1. SnCu2Au2 [I4mm, #107]: r2SCAN min. optical phonon freq. at Γ (imag. as negative) 47.20 cm-1